At the r2SCAN level, PbHf₁₀Si (C2/m, #12) shows a mean distance from the Hf site to its 12 nearest neighbours of 3.122 Å.